* SrI$_{2}$ (strontium iodide) [R$\bar{3}$m, rhombohedral], Se$_\text{I}$ center (site 2 of 2), 1 of 16 replaced: TASK total magnetic moment per cell 1.037 μB, largest single-site spin moment (m$_{max}$) 0.537 μB
* Sr$_{2}$FeNiO$_{6}$ (strontium iron nickel oxide) [Fm$\bar{3}$m, cubic], Cu$_\text{Fe}$ center, 1 of 4 replaced: DFT-HSE06 (remark: doubtful) total magnetic moment per cell 11.54 μB